Computed values

Formula & Space group & Method & Result \\
\hline
Zn5S2Se2Te & I-4m2 & Stillinger-Weber (force field) & second-order elastic constant C$_{44}$ 31.30 GPa; Poisson's ratio (Hill) 0.339; longitudinal sound speed in the polycrystalline material 5.045 km s⁻¹; transverse sound velocity v$_t$ of the polycrystalline aggregate 2.491 km s⁻¹; θ$_D$ from the mean sound velocity 293.3 K \\
ScGe$_2$InTe$_5$ & P3m1 & DFT-LDA & second-order elastic constant C$_{44}$ 14.02 GPa \\